Computed values

ordered Ga0.5In0.5YN2 (P2/m); MACE-MPA-0 (machine-learned potential); E_form: -0.74 eV per atom
Sc2SeTe2 (R3m); MACE-MPA-0+D3(BJ) (machine-learned potential); E_form: -1.33 eV per atom
BaGeCO (P3m1); PW91; E_form: -0.61 eV per atom
Pt3PdGe2Si2 (Pm); PBE (remark: doubtful: it includes the strain energy of another functional's geometry); E_form: -0.55 eV per atom
L12 Ni3Ge (Pm-3m); PET-OMat-S (machine-learned potential); E_form: -0.28 eV per atom [measured: formation enthalpy -117 kJ/mol]
ordered Sn0.125Ge0.875 (P3m1); PET-MAD-S 1.6 (machine-learned potential); E_form: 0.04 eV per atom
magnesium metastannate (R-3), R-3 order with 62% unlike pairs; MACE-MPA-0 (machine-learned potential); E_form: -2.13 eV per atom
ZrReS2Te2 (P-6m2); r²SCAN+D3(BJ) (remark: doubtful: it includes the strain energy of another functional's geometry); E_form: -0.48 eV per atom
HfZrV2Si4 (Pmm2); r2SCAN; E_form: -0.45 eV per atom
Cs2CaCl4 (I4/mmm); LDA; E_form: -2.56 eV per atom
sodium hydrogen selenate (P21/c); r2SCAN; E_form: -1.17 eV per atom [measured: NaHSeO4 (phase not stated): formation enthalpy -822.23 kJ/mol (single crystal, 298.15 K, solution calorimetry)]
orthorhombic ditungsten carbide; r2SCAN; E_form: -0.03 eV per atom [measured: W2C (phase not stated): formation enthalpy -6.3 kcal/mol, or -0.0911 eV/atom (298 K, combustion calorimetry)]
CuCoSeTe (R3m); PET-OMat-S (machine-learned potential); E_form: 0.00 eV per atom
Li2MgIn (Fm-3m); PET-OMat-S (machine-learned potential); E_form: -0.24 eV per atom
ZrSiC2 (P63mc); PBE; E_form: -0.02 eV per atom
ordered BaZr0.5Hf0.5O3 (P4/mmm); LDA; E_form: -3.70 eV per atom